Compound; Symmetry; System; Theory; Remark; Result
ZrGe2N4; Cc; Sc substituting for Zr, 1 in 4; GAM; -; "net spin magnetic moment per cell 0.999 Bohr magnetons; highest spin moment of any atom 0.480 Bohr magnetons"
rutile (titanium dioxide); -; Br_O defect, doped with 6.25% bromine; DFT-PBEsol; doubtful: the moment doesn't fit the electron count, so bands are partly filled on this k-mesh; "net spin magnetic moment per cell 0.863 Bohr magnetons; highest spin moment of any atom 0.132 Bohr magnetons"
GeCu2O4; C2/c; Nb substituting for Ge, 1 in 4; DFT-PBEsol; doubtful: it relaxed to a cell whose proportions differ from the given one's by over 8%; "net spin magnetic moment per cell 0.001 Bohr magnetons; highest spin moment of any atom 0.513 Bohr magnetons"
LiCd2GaS4; I-42m; neutral Ga vacancy, 32-atom cell; GAM; -; "net spin magnetic moment per cell 3 Bohr magnetons; highest spin moment of any atom 0.420 Bohr magnetons"
Li7TaO6; R3, no. 146; Pt_Li defect (site 1 of 3), sublattice concentration 1/28; r2SCAN+rVV10; -; "net spin magnetic moment per cell 1 Bohr magnetons; highest spin moment of any atom 0.560 Bohr magnetons"
Mg3Zn4S2Se5; R3m, no. 160; Sb_S defect (next to 4 Zn), sublattice concentration 1/6; DFT-r2SCAN; -; "net spin magnetic moment per cell 1 Bohr magnetons; highest spin moment of any atom 0.262 Bohr magnetons"
MgCd2Hg2S5; Imm2, no. 44; Va_Hg× defect (site 2 of 2), 30-atom simulation cell; DFT-r2SCAN; doubtful: the moment doesn't fit the electron count, so bands are partly filled on this k-mesh; "net spin magnetic moment per cell 1.61 Bohr magnetons; highest spin moment of any atom 0.207 Bohr magnetons"
MgCd2Hg2Te5; Cm, no. 8; Sb_Cd defect (site 2 of 2), sublattice concentration 1/6; r2SCAN+D4; doubtful: the moment doesn't fit the electron count, so bands are partly filled on this k-mesh; "net spin magnetic moment per cell 0.778 Bohr magnetons; highest spin moment of any atom 0.283 Bohr magnetons"
KFeAgF6; C2, no. 5; Va_F× defect (site 3 of 3), 27-atom simulation cell; DFT-PBEsol; -; "net spin magnetic moment per cell 13 Bohr magnetons; highest spin moment of any atom 3.757 Bohr magnetons"
potassium manganese chloride; P-1, no. 2; Cr_Mn defect, sublattice concentration 1/6; DFT (LDA); -; "net spin magnetic moment per cell 1 Bohr magnetons; highest spin moment of any atom 4.698 Bohr magnetons"
wolframite nickel tungstate; -; Au_Ni defect, sublattice concentration 1/4; DFT-r2SCAN; not the ground state; "net spin magnetic moment per cell 7 Bohr magnetons; highest spin moment of any atom 1.689 Bohr magnetons"
Mo2V2S5Se3; P1, no. 1; In_Mo defect (next to 3 S and 3 Se), sublattice concentration 1/4; r2SCAN+D3(BJ)-ATM; doubtful; net spin magnetic moment per cell 2.26 Bohr magnetons
RbCu2Br3; Cmcm; neutral Br vacancy (5-fold site), 24-atom cell; DFT-PBEsol; -; "net spin magnetic moment per cell 0.926 Bohr magnetons; highest spin moment of any atom 0.111 Bohr magnetons"
BaTa2As2O11; R-3m, no. 166; Ge_As defect, doped with 25% germanium; DFT (LDA); -; net spin magnetic moment per cell 1 Bohr magnetons
Ag3Ga2AlSe6; I-4, no. 82; Sn_Ga defect (site 2 of 3), sublattice concentration 1/4; DFT-r2SCAN; doubtful: the moment doesn't fit the electron count, so bands are partly filled on this k-mesh; "net spin magnetic moment per cell 0.759 Bohr magnetons; highest spin moment of any atom 0.117 Bohr magnetons"
potassium tantalate; C2/m, no. 12; Va_K× defect, 30-atom simulation cell; DFT-PBEsol; -; "net spin magnetic moment per cell 1 Bohr magnetons; highest spin moment of any atom 0.146 Bohr magnetons"